DFT results

Within r2SCAN, Cs<sub>3</sub>Ag<sub>2</sub>InF<sub>9</sub> (P-3m1, #164) is found to have an electric field gradient (EFG) V<sub>zz</sub> at silver nuclei of -0.13 ×10²¹ V/m², an asymmetry parameter η of the Ag EFG tensor of 0.00, an electric field gradient (EFG) V<sub>zz</sub> at indium nuclei of 0.45 ×10²¹ V/m², an asymmetry parameter η of the In EFG tensor of 0.00, an In quadrupolar coupling magnitude of 8.38 MHz and a highest-frequency In NQR line of 1.40 MHz. Rb<sub>2</sub>U<sub>3</sub>O<sub>8</sub>(TeO<sub>3</sub>)<sub>2</sub> (P-1, #2) was studied in r2SCAN, where its formation energy per atom equals -2.6 eV/atom. LaHf<sub>2</sub>Ni<sub>9</sub> (R-3m, #166) was studied in r2SCAN, where its electronic DOS at the Fermi energy equals 0.75 per eV per atom. Within r2SCAN, YZrPt2 (P21/m) is found to have a volume per atom of 21 Å³ per atom. Within r2SCAN+U, Li<sub>2</sub>NiMn<sub>2</sub>TiO<sub>8</sub> (C2/m, #12) is found to have an energy above the convex hull of 30 meV/atom and a crystal density of 4.24 g/cm³. Within r2SCAN+rVV10, Mg2Al2Se4S (P-3m1) is found to have a B/G ratio of 1.81, a compressional wave velocity of 4.38 km s⁻¹, a speed of sound (transverse waves) of 2.47 km s⁻¹, an average speed of sound of 2.75 km s⁻¹, a Debye temperature of 290 K and a minimum lattice thermal conductivity κ<sub>min</sub> of 0.65 W m-1 K-1. Fe<sub>2</sub>Ti<sub>3</sub>Sn(PO<sub>4</sub>)<sub>6</sub> (P1, #1) was studied in r2SCAN+U, where its electron DOS mass m<sub>de</sub> equals 13 mₑ, its conduction-band effective DOS at 300 K equals 1.2e+21 cm^-3, its energy of the next same-spin conduction band above the lowest conduction band equals 0.25 eV, its energy separation to the opposite-spin conduction band minimum equals 0.34 eV, its m<sub>h</sub> equals 43 mₑ and its valence-band density-of-states effective mass equals 12 mₑ. K2CaCdP2 (Ibam) was studied in r2SCAN+rVV10 shifted to the HSE06 gap, where its long-wavelength limit of the optical refractive index n<sub>∞</sub> equals 2.54, its optical dielectric constant equals 6.44, its index of refraction n for 589 nm light equals 3.00, its double refraction at long wavelengths equals 0.162, its birefringence (λ = 589 nm) equals 0.347 and its direct absorption edge (α = 1 μm⁻¹) equals 2.14 eV.